Calculated properties

- CsLiCd<sub>2</sub>Bi<sub>2</sub> (space group P-3m1), temperature: 300, doping: 20: a constant relaxation time in r2SCAN with spin-orbit coupling thermopower at 300 K for electron doping of 10²⁰ cm⁻³ within the constant scattering time approximation -50 μV K⁻¹, Seebeck coefficient at 300 K and a hole concentration of 10²⁰ cm⁻³ in the constant relaxation time approximation 137 μV K⁻¹
- KLiHg2As2 (space group P-3m1), temperature: 300, doping: 20: a constant relaxation time in r2SCAN with spin-orbit coupling thermopower at 300 K for electron doping of 10²⁰ cm⁻³ within the constant scattering time approximation -46 μV K⁻¹, Seebeck coefficient at 300 K and a hole concentration of 10²⁰ cm⁻³ in the constant relaxation time approximation 41 μV K⁻¹
- Cu3N (space group Pm-3m), temperature: 300, doping: 20: a constant relaxation time in r2SCAN thermopower at 300 K for electron doping of 10²⁰ cm⁻³ within the constant scattering time approximation -98 μV K⁻¹, Seebeck coefficient at 300 K and a hole concentration of 10²⁰ cm⁻³ in the constant relaxation time approximation 190 μV K⁻¹
- Li2MgSiO4 (space group I-4), temperature: 300, bands: hse06, doping: 20: Boltzmann transport at a constant relaxation time (r2SCAN's bands fitted to HSE06's, without spin-orbit coupling) thermopower at 300 K for electron doping of 10²⁰ cm⁻³ within the constant scattering time approximation -68 μV K⁻¹, conductivity effective mass at an electron concentration of 10²⁰ cm⁻³ and 300 K 0.52 m_0, N<sub>v</sub>*K* for electrons (n = 10²⁰ cm⁻³, T = 300 K) 0.9, doping-optimized n-type power factor at 300 K for a 10 fs scattering time 2.9 μW/(cm K²), n-type PF_max (best axis, 300 K, τ = 10 fs) 3.1 μW/(cm K²), thermoelectric power factor (PF) anisotropy ratio, best/worst axis, with electron doping optimized for the best axis (T = 300 K) 1.1
- Y2SiCl2 (space group P-3m1), temperature: 300, bands: hse06, doping: 20: Boltzmann transport at a constant relaxation time (r2SCAN's bands fitted to HSE06's, with spin-orbit coupling) thermopower at 300 K for electron doping of 10²⁰ cm⁻³ within the constant scattering time approximation -126 μV K⁻¹, conductivity effective mass at an electron concentration of 10²⁰ cm⁻³ and 300 K 0.31 m_0, N<sub>v</sub>*K* for electrons (n = 10²⁰ cm⁻³, T = 300 K) 6.1, doping-optimized n-type power factor at 300 K for a 10 fs scattering time 14.5 μW/(cm K²), n-type PF_max (best axis, 300 K, τ = 10 fs) 20.3 μW/(cm K²), thermoelectric power factor (PF) anisotropy ratio, best/worst axis, with electron doping optimized for the best axis (T = 300 K) 6.9
- NaLiHg<sub>2</sub>As<sub>2</sub> (space group P-3m1), temperature: 300, doping: 20: a constant relaxation time in r2SCAN with spin-orbit coupling thermopower at 300 K for electron doping of 10²⁰ cm⁻³ within the constant scattering time approximation -48 μV K⁻¹, Seebeck coefficient at 300 K and a hole concentration of 10²⁰ cm⁻³ in the constant relaxation time approximation 39 μV K⁻¹
- TlCuTe (space group Pnma), temperature: 300, doping: 20: a constant relaxation time in r2SCAN with spin-orbit coupling thermopower at 300 K for electron doping of 10²⁰ cm⁻³ within the constant scattering time approximation -47 μV K⁻¹, Seebeck coefficient at 300 K and a hole concentration of 10²⁰ cm⁻³ in the constant relaxation time approximation 107 μV K⁻¹
- KBiSe2 (space group R-3m), temperature: 300, doping: 20: a constant relaxation time in r2SCAN with spin-orbit coupling thermopower at 300 K for electron doping of 10²⁰ cm⁻³ within the constant scattering time approximation -63 μV K⁻¹, Seebeck coefficient at 300 K and a hole concentration of 10²⁰ cm⁻³ in the constant relaxation time approximation 366 μV K⁻¹
- RbLiCd<sub>2</sub>Bi<sub>2</sub> (space group P-3m1), temperature: 300, doping: 20: a constant relaxation time in PBEsol with spin-orbit coupling thermopower at 300 K for electron doping of 10²⁰ cm⁻³ within the constant scattering time approximation -56 μV K⁻¹, Seebeck coefficient at 300 K and a hole concentration of 10²⁰ cm⁻³ in the constant relaxation time approximation 151 μV K⁻¹
- KNa<sub>2</sub>Cu<sub>3</sub>P<sub>2</sub> (space group R-3m), temperature: 300, doping: 20: a constant relaxation time in r2SCAN thermopower at 300 K for electron doping of 10²⁰ cm⁻³ within the constant scattering time approximation -148 μV K⁻¹, Seebeck coefficient at 300 K and a hole concentration of 10²⁰ cm⁻³ in the constant relaxation time approximation 122 μV K⁻¹